First-principles data

Task: estimate the rev-vdW-DF2 result for rhombohedral Pb1 Se2 Sn1 Te1 [R3m].
Answer: computed band gap 0.00 eV

Q: What does PBE give for the (010) face of monoclinic Ge1 N4 Si2 [P2_1/m] (film thickness 7.4 Å)?
A: The computed band gap is 1.03 eV.

Task: estimate the HSE06@PBE result for triclinic S1 Se2 [P1].
Answer: computed band gap 1.63 eV

Task: estimate the HSE06@PBE result for rhombohedral Hf3 Se5 Te1 [R3].
Answer: computed band gap 0.78 eV